With HSE06@PBE, we obtain for nitratine (NaNO3) in R-3c (+1.5% shear strain between [0001] and [11-20]) a calculated energy band gap of 5.21 eV. With PBEsol, we obtain for pyrite-type ruthenium ditelluride a lowest zone-center optical phonon frequency (negative if imaginary) of 100.9 1/cm. With PET-MAD-S 1.6 (machine-learned potential), we obtain for Nb5MoC3As3 in P3m1 a volume per atom of 14.1 Å³/atom. With LDA, we obtain for MgCdTe2 in P4/mmm ([001] axis strained uniaxially by -0.5%) a volume per atom of 25.7 Å³/atom. With r2SCAN, we obtain for Ti2TaCo3 in Cm (uniaxial strain ∥ [001]: -2.4%, transverse dimensions constant) a nearest-neighbor distance averaged over all atoms of 2.436 Å, a minimum distance from Co to its nearest neighbors of 2.362 Å and a maximum first-shell Co–neighbour separation r_max of 2.907 Å. With PBE, we obtain for RuGe in Pm-3m a density ρ of 10.32 g cm⁻³, a nearest-neighbor distance averaged over all atoms of 2.628 Å, a unit-cell edge length a of 3.034 Å and a ⟨d⟩ from the Ge site to its 8 NNs of 2.628 Å. Calculations on W2Mo2S5Se3 in P3m1 with vdW-DF-cx (remark: doubtful: it includes the strain energy of another functional's geometry) yield a ΔE_f of -0.86 eV atom⁻¹. Calculations on Bi2RuAlO6 in Fm-3m with PBE yield a near-Fermi-level density of states (DOS, window half-width ≈ 0.2 eV) of 0.413 states/eV per atom and a spin polarization around the Fermi energy of -35.02 %.